Crystal, Case, Method, Remark, Result
reaction of H3O⁺(aq) with the SiGe model cluster GeH2(SiH3)-SiH3 that hydrolyzes the Ge–Si bond, "3 additional explicit water molecules, 1 M etchant, direct pathway without adduct formation", LC-ωPBE-D3(BJ)/SMD//B3LYP-D4, this method missed its lab check; ωB97M-V's barriers for Ge and SiGe are far above those from measured etch rates, "overall free-energy barrier ΔG‡ (25 °C, largest climb from the reactants or any earlier minimum) 210.9 kJ mol⁻¹; log10 of the pseudo-first-order Eyring rate constant per bond in s⁻¹ at 25 °C and 1 mol/L etchant -24.1"
scission of the Si-N bond of Si(NH2)2(OH)-NHSiH3 (a Si3N4 model cluster) by H2F3⁻ in aqueous solution, "with 3 extra explicit water molecules and 1 M etchant, via an associative route other than the lowest route identified", ωB97M-V/SMD//B3LYP-D4, this method missed its lab check; ωB97M-V's Si-N barriers are far below those from measured etch rates, "overall free-energy barrier ΔG‡ (25 °C, largest climb from the reactants or any earlier minimum) 49.7 kJ mol⁻¹"
oxidative attack by peroxyacetic acid on the Si–H bond of Si(OH)3-H in aqueous medium, "explicit solvation by 3 extra waters, 1 molar etchant, oxidation in more than one elementary step", ωB97M-V/SMD//B3LYP-D4, "this method missed its lab check; probably too high, as this functional overestimates saddles with a long O-O bond", "overall free-energy barrier ΔG‡ (25 °C, largest climb from the reactants or any earlier minimum) 103.0 kJ mol⁻¹; log10 of the pseudo-first-order Eyring rate constant per bond in s⁻¹ at 25 °C and 1 mol/L etchant -5.3; log_10 of the per-bond second-order Eyring rate constant (M⁻¹ s⁻¹) at 25 °C in the dilute limit -5.3"
H3PO4-facilitated water attack on cluster-modeled B2O3 (B(OH)2-OB(OH)2) with B-O bond rupture in an aqueous medium, "3 added explicit waters, c(etchant) = 1 mol/L, along the associative path", LC-ωPBE-D3(BJ)/SMD//B3LYP-D4, this method missed its lab check, "overall free-energy barrier ΔG‡ (25 °C, largest climb from the reactants or any earlier minimum) 45.6 kJ mol⁻¹; log10 of the pseudo-first-order Eyring rate constant per bond in s⁻¹ at 25 °C and 1 mol/L etchant 4.8"
the aqueous cleavage of the Sn-O bond of Sn(OH)3-OSn(OH)3 (a cluster model of SnO2) by HF2⁻ with NH4⁺, "3 further explicit waters, etchant at 1 mol/L, its parts already together, a path on which the metal first binds the new group", PBE0-D3(BJ)/SMD//B3LYP-D4, "this method missed its lab check; the metal has fewer neighbors than in many solids, so may react far more easily than its film; the metal may hold too few waters; ωB97M-V's barriers on metals are below measured ones; forms with a further bridge, which can be much lower, were left out", "overall free-energy barrier ΔG‡ (25 °C, largest climb from the reactants or any earlier minimum) 47.4 kJ mol⁻¹; log10 of the Eyring rate constant per bond (s⁻¹) at 25 °C and 1 M preassociated etchant 4.5"
reaction in which H2O2 in water oxidizes the gallium–nitrogen bond of the GaN model cluster Ga(OH)2(H2O)-NH2, "explicit solvation by 3 extra waters, 1 molar etchant, oxidation in more than one elementary step", PBE0-D3(BJ)/SMD//B3LYP-D4, "this method missed its lab check; the metal has fewer neighbors than in many solids, so may react far more easily than its film; the metal may hold too few waters; ωB97M-V's barriers on metals are below measured ones", "overall free-energy barrier ΔG‡ (25 °C, largest climb from the reactants or any earlier minimum) 148.5 kJ mol⁻¹; log10 of the pseudo-first-order Eyring rate constant per bond in s⁻¹ at 25 °C and 1 mol/L etchant -13.2"
aqueous cleavage of the Si-O bond of SiF2-O in the ring SiF2O(SiH2O)3 (a cluster model of SiO2) by HF2⁻, "3 added explicit waters, c(etchant) = 1 mol/L, along the associative path", r2SCAN-D4/SMD//B3LYP-D4, this method missed its lab check, "overall free-energy barrier ΔG‡ (25 °C, largest climb from the reactants or any earlier minimum) 21.1 kJ mol⁻¹; log10 of the pseudo-first-order Eyring rate constant per bond in s⁻¹ at 25 °C and 1 mol/L etchant 9.1"
"cleavage of the Si–F bond by water, assisted by H3PO4, in the Si(SiH3)3–F cluster model of halogen-etched silicon in aqueous solution", "3 additional explicit water molecules, 1 M etchant, direct pathway without adduct formation", ωB97M-V/SMD//B3LYP-D4, this method missed its lab check, "overall free-energy barrier ΔG‡ (25 °C, largest climb from the reactants or any earlier minimum) 73.5 kJ mol⁻¹; log10 of the pseudo-first-order Eyring rate constant per bond in s⁻¹ at 25 °C and 1 mol/L etchant -0.1; log_10 of the per-bond second-order Eyring rate constant (M⁻¹ s⁻¹) at 25 °C in the dilute limit -0.1"
"breaking in water of the silicon–oxygen bond of Si(OH)3-OSiH3, a cluster mimicking SiO2, by NH2OH binding through its own oxygen", "with 3 extra explicit water molecules and 1 M etchant, via an associative route other than the lowest route identified", ωB97M-V/SMD//B3LYP-D4, this method missed its lab check, "overall free-energy barrier ΔG‡ (25 °C, largest climb from the reactants or any earlier minimum) 89.2 kJ mol⁻¹"
aqueous cleavage of the Ge-F bond of [GeF5-F]²⁻ by acid hydrolysis with H3O⁺, "3 more waters included explicitly, 1 mol dm⁻³ etchant, proceeds dissociatively", ωB97M-V/C-PCM//B3LYP-D4, this method missed its lab check, "overall free-energy barrier ΔG‡ (25 °C, largest climb from the reactants or any earlier minimum) 53.3 kJ mol⁻¹; log10 of the pseudo-first-order Eyring rate constant per bond in s⁻¹ at 25 °C and 1 mol/L etchant 3.4"
acidic Si-O hydrolysis of Si(OH)3-OTi(OH)3 (Ti silicate cluster) with H3O⁺(aq), "3 added explicit waters, c(etchant) = 1 mol/L, along the associative path", ωB97M-V/SMD//B3LYP-D4, "this method missed its lab check; the metal has fewer neighbors than in many solids, so may react far more easily than its film; the metal may hold too few waters; forms with a further bridge, which can be much lower, were left out", "overall free-energy barrier ΔG‡ (25 °C, largest climb from the reactants or any earlier minimum) 65.5 kJ mol⁻¹; log10 of the pseudo-first-order Eyring rate constant per bond in s⁻¹ at 25 °C and 1 mol/L etchant 1.3"
"aqueous oxidation of the Si-Si bond of Si(OH)-Si at a corner of a ten-atom cage cut from silicon and capped with H, as on a (111) face (a cluster model of silicon) by HO2⁻", "explicit solvation by 3 extra waters, 1 molar etchant, oxidation in more than one elementary step", r2SCAN-D4/SMD//B3LYP-D4, this method missed its lab check, "overall free-energy barrier ΔG‡ (25 °C, largest climb from the reactants or any earlier minimum) 41.2 kJ mol⁻¹; log10 of the pseudo-first-order Eyring rate constant per bond in s⁻¹ at 25 °C and 1 mol/L etchant 5.6"
"Si(NH2)-NH + HF/H3O⁺ reaction (aq, Si–N cleavage, corner site of the Si4(NH)6 cage model of silicon nitride, other corners bearing H)", "extra explicit H2O: 3, etchant: 1 mol/L, preassociated, mechanism: associative, path: alternative to lowest found", LC-ωPBE-D3(BJ)/SMD//B3LYP-D4, this method missed its lab check; ωB97M-V's Si-N barriers are far below those from measured etch rates, "overall free-energy barrier ΔG‡ (25 °C, largest climb from the reactants or any earlier minimum) 26.7 kJ mol⁻¹"
scission of the Si-N bond of SiF3-NH2 (a Si3N4 model cluster) by OH⁻ in aqueous solution, "3 added explicit waters, c(etchant) = 1 mol/L, along the associative path", DLPNO-CCSD(T)/CBS//B3LYP-D4 plus ωB97M-V/SMD solvation, this method missed its lab check; ωB97M-V's Si-N barriers are far below those from measured etch rates, "overall free-energy barrier ΔG‡ (25 °C, largest climb from the reactants or any earlier minimum) 43.1 kJ mol⁻¹; log10 of the pseudo-first-order Eyring rate constant per bond in s⁻¹ at 25 °C and 1 mol/L etchant 5.2"
the aqueous cleavage of the Si-N bond of Si(NH2)2(OH)-NHSiH3 (a cluster model of silicon nitride) by H3PO4 with H3O⁺, "3 further explicit waters, etchant at 1 mol/L, its parts already together, associative path", r2SCAN-D4/SMD//B3LYP-D4, "this method missed its lab check; probably overstates the barrier, as another protonated group would leave first; ωB97M-V's Si-N barriers are far below those from measured etch rates", "overall free-energy barrier ΔG‡ (25 °C, largest climb from the reactants or any earlier minimum) 49.4 kJ mol⁻¹; log10 of the Eyring rate constant per bond (s⁻¹) at 25 °C and 1 M preassociated etchant 4.1"
the aqueous cleavage of the Si-O bond of SiF3-OSi(OH)3 (a cluster model of SiO2) by H2F3⁻, "3 further explicit waters, etchant at 1 mol/L, associative path", r2SCAN-D4/SMD//B3LYP-D4, this method missed its lab check, "overall free-energy barrier ΔG‡ (25 °C, largest climb from the reactants or any earlier minimum) 22.8 kJ mol⁻¹; log10 of the pseudo-first-order Eyring rate constant per bond in s⁻¹ at 25 °C and 1 mol/L etchant 8.8"